Computed values

At the PBEsol on HSE06 geometries level, titanium-site aluminum in rutile titanium dioxide [P4₂/mnm, tetragonal] (charge 0, spin 1/2, about C1 symmetry, nucleus: Ti with 6 O at 1.84 to 2.17 Å, 2.17 Å from the atom with the most spin) shows a ⁴⁷Ti isotropic hyperfine coupling constant of 1.78 MHz, an axial component of the ⁴⁷Ti hyperfine tensor, (A∥ − a_iso)/2 of -0.15 MHz, an e²qQ/h of ⁴⁷Ti of -11.2 MHz and a net spin within the atom's Voronoi cell of -0.018 electrons.